r2SCAN run on amorphous mixed oxide of indium, gallium and zinc in the atomic proportions 5:1:6, O atom (neighbours Zn at 1.91 Å (which has 4 O), Zn at 1.97 Å (5 O), Zn at 2.05 Å (5 O), In at 2.06 Å (5 O)), undefected host, quenched structure no. 5 (remark: not checked against measurements; a learned potential made the glass) finished: O 1s XPS binding energy shift (initial-state approximation) referenced to the mean of all O sites in the defect-free film = 0.05 eV
r2SCAN run on amorphous mixed oxide of indium, gallium and zinc in the atomic proportions 10:1:1, O atom (bonded to 2 In and 1 Ga; 3.45 Å from the defect) at an O vacancy (charge 0; the missing O was bonded to 4 In; nearest metals In at 1.5 Å, In at 1.9 Å, In at 2.4 Å, In at 2.6 Å and In at 3.7 Å) (remark: not checked against measurements; a learned potential made the glass; includes a lasting rearrangement of the glass; with the core hole its sign may differ) finished: O 1s XPS binding energy shift (initial-state approximation) referenced to the mean of all O sites in the defect-free film = -0.01 eV, O 1s binding energy shift without final-state effects, relative to the same atom in the absence of the defect = 0.32 eV
r2SCAN run on amorphous mixed oxide of indium, gallium and zinc in the atomic proportions 1:3:6, O atom (bonded to 1 In, 2 Ga and 1 Zn; 3.43 Å from the defect) at an O vacancy (charge +2; the missing O was bonded to 2 Ga and 2 Zn; nearest metals Zn at 2.1 Å, Ga at 2.5 Å, Zn at 2.5 Å, Ga at 3.3 Å and Ga at 3.3 Å) (remark: not checked against measurements; a learned potential made the glass; includes a lasting rearrangement of the glass; without the cell's charged background, about 0.2 eV higher per unit of positive charge; with the core hole its sign may differ) finished: O 1s XPS binding energy shift (initial-state approximation) referenced to the mean of all O sites in the defect-free film = 1.06 eV, O 1s binding energy shift without final-state effects, relative to the same atom in the absence of the defect = 0.15 eV
r2SCAN run on amorphous mixed oxide of indium, gallium and zinc in the atomic proportions 3:1:1, O atom (of a hydroxyl; neighbours In at 2.20 Å (which has 5 O), In at 2.22 Å (5 O), In at 2.40 Å (6 O); H at 1.003 Å; 1.0 Å from the defect) at interstitial H (charge +1; as a hydroxyl; nearest metals In at 2.6 Å, Ga at 2.7 Å, In at 2.7 Å, In at 2.8 Å and In at 2.8 Å) (remark: not checked against measurements; a learned potential made the glass; without the cell's charged background, about 0.2 eV higher per unit of positive charge; with the core hole its sign may differ) finished: O 1s XPS binding energy shift (initial-state approximation) referenced to the mean of all O sites in the defect-free film = 0.57 eV, O 1s binding energy shift without final-state effects, relative to the same atom in the absence of the defect = 0.81 eV
r2SCAN run on amorphous mixed oxide of indium, gallium and zinc in the atomic proportions 2:3:1, O atom (neighbours Ga at 1.80 Å (which has 4 O), Zn at 1.98 Å (4 O), In at 2.09 Å (5 O); 2.94 Å from the defect) at interstitial H (charge -1; as H on metal; nearest metals In at 2.0 Å, In at 2.0 Å, Ga at 2.6 Å, Zn at 3.2 Å and In at 3.3 Å) (remark: not checked against measurements; a learned potential made the glass; usually not the lowest form at this charge; without the cell's charged background, about 0.2 eV higher per unit of positive charge; with the core hole its sign may differ) finished: O 1s XPS binding energy shift (initial-state approximation) referenced to the mean of all O sites in the defect-free film = -0.30 eV, O 1s binding energy shift without final-state effects, relative to the same atom in the absence of the defect = -0.24 eV
r2SCAN run on amorphous mixed oxide of indium, gallium and zinc in the atomic proportions 1:4:1, O atom (bonded to 2 Ga and 1 Zn; 3.35 Å from the defect) at interstitial H (charge -1; as H on metal; nearest metals Ga at 1.6 Å, Ga at 1.8 Å, Zn at 2.8 Å, Ga at 3.1 Å and In at 3.2 Å) (remark: not checked against measurements; a learned potential made the glass; usually not the lowest form at this charge; without the cell's charged background, about 0.2 eV higher per unit of positive charge; with the core hole its sign may differ) finished: O 1s XPS binding energy shift (initial-state approximation) referenced to the mean of all O sites in the defect-free film = -0.28 eV, O 1s binding energy shift without final-state effects, relative to the same atom in the absence of the defect = -0.03 eV
r2SCAN run on a-InZnO (In:Zn = 1:2), interstitial H (charge +1) (remark: not checked against measurements; a learned potential made the glass; without the cell's charged background, about 0.2 eV higher per unit of positive charge; with the core hole its sign may differ; some sites aren't minima in HSE06; some sites include a lasting rearrangement of the glass) finished: initial-state O 1s BE shift (avg. over non-OH O within 4 Å of the defect vs. same atoms without it, avg. of 27 sites) = 0.08 eV, initial-state O 1s core-level shift (CLS) in binding energy, averaged over non-OH O within a 4 Å radius of the defect versus the same atoms in the pristine host, lowest among 27 defect sites = -0.20 eV, O 1s core-level shift ΔE_B in the initial-state approximation, averaged over O within 4 Å of the defect excluding hydroxyl groups and referenced to those atoms without the defect (highest value among 27 sites) = 0.19 eV
r2SCAN run on a-InZnO (In:Zn = 1:3), O atom (bonded to 2 In and 2 Zn; 3.40 Å from the defect) at interstitial H (charge -1; as H on metal; nearest metals Zn at 1.6 Å, Zn at 2.4 Å, Zn at 2.4 Å, Zn at 2.7 Å and Zn at 3.2 Å) (remark: not checked against measurements; a learned potential made the glass; usually not the lowest form at this charge; includes a lasting rearrangement of the glass; without the cell's charged background, about 0.2 eV higher per unit of positive charge; with the core hole its sign may differ) finished: O 1s XPS binding energy shift (initial-state approximation) referenced to the mean of all O sites in the defect-free film = 0.25 eV, O 1s binding energy shift without final-state effects, relative to the same atom in the absence of the defect = 0.06 eV
r2SCAN run on amorphous Ga-Zn oxide (Ga:Zn = 2:1), O atom (bonded to 2 Ga and 1 Zn; 2.76 Å from the defect) (the lower in shift of 2 such) at an O vacancy with one H 3.6 Å away (charge -1; as H on metal; the missing O was bonded to 2 Ga and 1 Zn; the metals nearest to the vacant site are Ga at 1.5 Å, Ga at 1.6 Å, Zn at 2.1 Å, Ga at 3.2 Å and Ga at 3.2 Å) (remark: not checked against measurements; a learned potential made the glass; metals trap two of the electrons; includes a lasting rearrangement of the glass; without the cell's charged background, about 0.2 eV higher per unit of positive charge; with the core hole its sign may differ) finished: O 1s XPS binding energy shift (initial-state approximation) referenced to the mean of all O sites in the defect-free film = -0.09 eV, O 1s binding energy shift without final-state effects, relative to the same atom in the absence of the defect = -0.35 eV
r2SCAN run on a-InGaO (In:Ga = 1:1), O atom (bonded to 1 In and 2 Ga; to 1 In and 3 Ga without the defect; 3.82 Å from the defect) at interstitial H (charge -1; as a hydroxyl; nearest metals Ga at 2.4 Å, In at 2.5 Å, In at 2.6 Å, Ga at 2.6 Å and Ga at 2.8 Å) (remark: not checked against measurements; a learned potential made the glass; it may ionize in a larger cell; metals trap two of the electrons, and in HSE06 such forms are almost never as stable as charge +1; includes a lasting rearrangement of the glass; without the cell's charged background, about 0.2 eV higher per unit of positive charge; with the core hole its sign may differ) finished: O 1s XPS binding energy shift (initial-state approximation) referenced to the mean of all O sites in the defect-free film = -0.41 eV, O 1s binding energy shift without final-state effects, relative to the same atom in the absence of the defect = 0.03 eV
r2SCAN run on amorphous mixed oxide of indium, gallium and zinc in the atomic proportions 1:2:1, O atom (bonded to 1 In, 1 Ga and 1 Zn; 3.12 Å from the defect) at an O vacancy (charge 0; the missing O was bonded to 1 In and 2 Ga; nearest metals Ga at 1.5 Å, Ga at 1.6 Å, In at 2.3 Å, Zn at 2.9 Å and Zn at 2.9 Å) (remark: not checked against measurements; a learned potential made the glass; with the core hole its sign may differ) finished: O 1s XPS binding energy shift (initial-state approximation) referenced to the mean of all O sites in the defect-free film = -0.15 eV, O 1s binding energy shift without final-state effects, relative to the same atom in the absence of the defect = -0.20 eV
r2SCAN run on a-InGaO (In:Ga = 1:5), O atom (bonded to 3 Ga; 3.40 Å from the defect) at interstitial H (charge +1; as a hydroxyl; nearest metals Ga at 2.3 Å, Ga at 2.5 Å, Ga at 2.7 Å, In at 2.9 Å and In at 3.1 Å) (remark: not checked against measurements; a learned potential made the glass; without the cell's charged background, about 0.2 eV higher per unit of positive charge; with the core hole its sign may differ) finished: O 1s XPS binding energy shift (initial-state approximation) referenced to the mean of all O sites in the defect-free film = -0.34 eV, O 1s binding energy shift without final-state effects, relative to the same atom in the absence of the defect = 0.06 eV
r2SCAN run on amorphous mixed oxide of indium, gallium and zinc in the atomic proportions 1:3:2, O atom (bonded to 2 Ga and 2 Zn; 3.88 Å from the defect) at interstitial H (charge +1; as a hydroxyl; nearest metals Ga at 2.3 Å, Ga at 2.4 Å, Zn at 2.5 Å, Zn at 2.9 Å and Ga at 3.1 Å) (remark: not checked against measurements; a learned potential made the glass; includes a lasting rearrangement of the glass; without the cell's charged background, about 0.2 eV higher per unit of positive charge; with the core hole its sign may differ) finished: O 1s XPS binding energy shift (initial-state approximation) referenced to the mean of all O sites in the defect-free film = 1.05 eV, O 1s binding energy shift without final-state effects, relative to the same atom in the absence of the defect = 0.07 eV
r2SCAN run on amorphous In-Ga-Zn oxide (In:Ga:Zn = 1:1:2), O atom (bonded to 2 In and 2 Zn; 3.68 Å from the defect) at an O vacancy holding two H (charge +2; as one H on metal and a hydroxyl; the missing O was bonded to 1 Ga and 2 Zn; nearest metals Ga at 1.9 Å, Zn at 2.0 Å, Zn at 2.5 Å, Ga at 3.3 Å and Zn at 3.4 Å) (remark: not checked against measurements; a learned potential made the glass; without the cell's charged background, about 0.2 eV higher per unit of positive charge; with the core hole its sign may differ) finished: O 1s XPS binding energy shift (initial-state approximation) referenced to the mean of all O sites in the defect-free film = 0.14 eV, O 1s binding energy shift without final-state effects, relative to the same atom in the absence of the defect = 0.29 eV
r2SCAN run on amorphous Ga-Zn oxide (Ga:Zn = 1:5), O atom (bonded to 1 Ga and 3 Zn; 2.72 Å from the defect) at an O vacancy (charge 0; the missing O was bonded to 2 Ga and 1 Zn; nearest metals Ga at 1.6 Å, Ga at 1.8 Å, Zn at 2.5 Å, Zn at 3.0 Å and Zn at 3.4 Å) (remark: not checked against measurements; a learned potential made the glass; with the core hole its sign may differ) finished: O 1s XPS binding energy shift (initial-state approximation) referenced to the mean of all O sites in the defect-free film = 0.57 eV, O 1s binding energy shift without final-state effects, relative to the same atom in the absence of the defect = 0.01 eV
r2SCAN run on amorphous mixed oxide of indium, gallium and zinc in the atomic proportions 3:2:1, O atom (neighbours Ga at 1.84 Å (which has 4 O), Ga at 1.86 Å (4 O), Zn at 2.13 Å (4 O), In at 2.62 Å (6 O)), undefected host, quenched structure no. 3 (remark: not checked against measurements; a learned potential made the glass) finished: O 1s XPS binding energy shift (initial-state approximation) referenced to the mean of all O sites in the defect-free film = 0.43 eV
r2SCAN run on a-GaZnO (Ga:Zn = 1:2), O atom (bonded to 4 Zn; 3.73 Å from the defect) at interstitial H (charge +1; as a hydroxyl; nearest metals Zn at 2.3 Å, Zn at 2.5 Å, Ga at 2.6 Å, Zn at 2.8 Å and Zn at 2.9 Å) (remark: not checked against measurements; a learned potential made the glass; without the cell's charged background, about 0.2 eV higher per unit of positive charge; with the core hole its sign may differ) finished: O 1s XPS binding energy shift (initial-state approximation) referenced to the mean of all O sites in the defect-free film = -0.34 eV, O 1s binding energy shift without final-state effects, relative to the same atom in the absence of the defect = 0.09 eV
r2SCAN run on amorphous Ga-Zn oxide (Ga:Zn = 5:1), O atom (bonded to 2 Ga and 1 Zn; 3.18 Å from the defect) at an O vacancy holding one H (charge +1; as H on metal; the missing O was bonded to 3 Ga; nearest metals Ga at 1.6 Å, Ga at 1.9 Å, Ga at 3.0 Å, Ga at 3.2 Å and Ga at 3.6 Å) (remark: not checked against measurements; a learned potential made the glass; includes a lasting rearrangement of the glass; without the cell's charged background, about 0.2 eV higher per unit of positive charge; with the core hole its sign may differ) finished: O 1s XPS binding energy shift (initial-state approximation) referenced to the mean of all O sites in the defect-free film = -0.08 eV, O 1s binding energy shift without final-state effects, relative to the same atom in the absence of the defect = 0.22 eV
r2SCAN run on a-InZnO (In:Zn = 5:1), O atom (bonded to 3 In and 1 Zn; 2.70 Å from the defect) at an O vacancy with one H 2.8 Å away (charge -1; as H on metal; the missing O was bonded to 3 In; the metals nearest to the vacant site are In at 1.5 Å, In at 1.9 Å, In at 2.3 Å, In at 2.8 Å and In at 3.4 Å) (remark: not checked against measurements; a learned potential made the glass; metals trap two of the electrons, and in HSE06 such forms are almost never as stable as charge +1; without the cell's charged background, about 0.2 eV higher per unit of positive charge; with the core hole its sign may differ) finished: O 1s XPS binding energy shift (initial-state approximation) referenced to the mean of all O sites in the defect-free film = 0.40 eV, O 1s binding energy shift without final-state effects, relative to the same atom in the absence of the defect = 0.09 eV
r2SCAN run on amorphous In-Ga-Zn oxide (In:Ga:Zn = 4:2:3), O atom (bonded to 1 In and 4 Zn; to 1 In and 3 Zn without the defect; 2.89 Å from the defect) at interstitial H (charge -1; as H on metal; nearest metals Zn at 1.6 Å, In at 2.0 Å, Zn at 2.7 Å, Zn at 2.8 Å and Zn at 3.1 Å) (remark: not checked against measurements; a learned potential made the glass; usually not the lowest form at this charge; includes a lasting rearrangement of the glass; without the cell's charged background, about 0.2 eV higher per unit of positive charge; with the core hole its sign may differ) finished: O 1s XPS binding energy shift (initial-state approximation) referenced to the mean of all O sites in the defect-free film = -0.51 eV, O 1s binding energy shift without final-state effects, relative to the same atom in the absence of the defect = -0.23 eV
r2SCAN run on a-InGaO (In:Ga = 1:2), O atom (bonded to 1 In and 2 Ga; 3.60 Å from the defect) at interstitial H (charge +1; as a hydroxyl; nearest metals Ga at 2.4 Å, Ga at 2.5 Å, In at 2.5 Å, Ga at 2.6 Å and In at 2.8 Å) (remark: not checked against measurements; a learned potential made the glass; without the cell's charged background, about 0.2 eV higher per unit of positive charge; with the core hole its sign may differ) finished: O 1s XPS binding energy shift (initial-state approximation) referenced to the mean of all O sites in the defect-free film = -0.04 eV, O 1s binding energy shift without final-state effects, relative to the same atom in the absence of the defect = 0.16 eV
r2SCAN run on amorphous Ga-Zn oxide (Ga:Zn = 1:1), O atom (bonded to 1 Ga and 3 Zn; 2.95 Å from the defect) at interstitial H (charge +1; as a hydroxyl; nearest metals Ga at 2.4 Å, Zn at 2.5 Å, Ga at 2.6 Å, Zn at 3.1 Å and Zn at 3.1 Å) (remark: not checked against measurements; a learned potential made the glass; includes a lasting rearrangement of the glass; without the cell's charged background, about 0.2 eV higher per unit of positive charge; with the core hole its sign may differ) finished: O 1s XPS binding energy shift (initial-state approximation) referenced to the mean of all O sites in the defect-free film = 0.47 eV, O 1s binding energy shift without final-state effects, relative to the same atom in the absence of the defect = 0.05 eV
r2SCAN run on a-InZnO (In:Zn = 2:1), O atom (bonded to 4 In; 3.11 Å from the defect) at an O vacancy (charge +2; the missing O was bonded to 3 In; nearest metals In at 2.3 Å, In at 2.7 Å, In at 2.8 Å, Zn at 2.9 Å and Zn at 3.0 Å) (remark: not checked against measurements; a learned potential made the glass; includes a lasting rearrangement of the glass; without the cell's charged background, about 0.2 eV higher per unit of positive charge; with the core hole its sign may differ) finished: O 1s XPS binding energy shift (initial-state approximation) referenced to the mean of all O sites in the defect-free film = -0.15 eV, O 1s binding energy shift without final-state effects, relative to the same atom in the absence of the defect = 0.22 eV
r2SCAN run on glassy In2O3, O atom (bonded to 4 In; 2.69 Å from the defect) at an O vacancy holding one H (charge +1; as H on metal; the missing O was bonded to 4 In; nearest metals In at 2.0 Å, In at 2.1 Å, In at 2.2 Å, In at 2.9 Å and In at 3.5 Å) (remark: not checked against measurements; a learned potential made the glass; without the cell's charged background, about 0.2 eV higher per unit of positive charge; with the core hole its sign may differ) finished: O 1s XPS binding energy shift (initial-state approximation) referenced to the mean of all O sites in the defect-free film = 0.39 eV, O 1s binding energy shift without final-state effects, relative to the same atom in the absence of the defect = 0.24 eV
r2SCAN run on glassy Ga2O3, O atom (bonded to 3 Ga; 3.37 Å from the defect) at interstitial H (charge -1; as a hydroxyl; nearest metals Ga at 2.5 Å, Ga at 2.5 Å, Ga at 2.8 Å, Ga at 2.9 Å and Ga at 3.1 Å) (remark: not checked against measurements; a learned potential made the glass; metals trap two of the electrons; without the cell's charged background, about 0.2 eV higher per unit of positive charge; with the core hole its sign may differ) finished: O 1s XPS binding energy shift (initial-state approximation) referenced to the mean of all O sites in the defect-free film = -0.55 eV, O 1s binding energy shift without final-state effects, relative to the same atom in the absence of the defect = -0.10 eV
r2SCAN run on amorphous In-Ga-Zn oxide (In:Ga:Zn = 2:1:3), O atom (bonded to 2 In and 1 Zn; 3.47 Å from the defect) at an O vacancy holding one H (charge -1; as H on metal; the missing O was bonded to 3 In; nearest metals In at 2.1 Å, In at 2.6 Å, In at 2.6 Å, Ga at 2.6 Å and Ga at 3.1 Å) (remark: not checked against measurements; a learned potential made the glass; the structure isn't a minimum in HSE06; it may ionize in a larger cell; metals trap two of the electrons, and in HSE06 such forms are almost never as stable as charge +1; without the cell's charged background, about 0.2 eV higher per unit of positive charge; with the core hole its sign may differ) finished: O 1s XPS binding energy shift (initial-state approximation) referenced to the mean of all O sites in the defect-free film = -0.27 eV, O 1s binding energy shift without final-state effects, relative to the same atom in the absence of the defect = 0.07 eV
r2SCAN run on amorphous In-Zn oxide (In:Zn = 1:5), O atom (bonded to 4 Zn; 2.07 Å from the defect) at interstitial H (charge +1; as a hydroxyl; nearest metals Zn at 2.4 Å, Zn at 2.5 Å, Zn at 2.5 Å, Zn at 2.6 Å and Zn at 2.6 Å) (remark: not checked against measurements; a learned potential made the glass; includes a lasting rearrangement of the glass; without the cell's charged background, about 0.2 eV higher per unit of positive charge; with the core hole its sign may differ) finished: O 1s XPS binding energy shift (initial-state approximation) referenced to the mean of all O sites in the defect-free film = -0.06 eV, O 1s binding energy shift without final-state effects, relative to the same atom in the absence of the defect = 0.13 eV
r2SCAN run on a-InGaO (In:Ga = 3:1), O atom (bonded to 4 In; 3.04 Å from the defect) at an O vacancy holding one H (charge +1; as H on metal; the missing O was bonded to 4 In; nearest metals In at 1.9 Å, In at 2.3 Å, In at 2.6 Å, In at 2.8 Å and In at 3.3 Å) (remark: not checked against measurements; a learned potential made the glass; without the cell's charged background, about 0.2 eV higher per unit of positive charge; with the core hole its sign may differ) finished: O 1s XPS binding energy shift (initial-state approximation) referenced to the mean of all O sites in the defect-free film = -0.23 eV, O 1s binding energy shift without final-state effects, relative to the same atom in the absence of the defect = -0.04 eV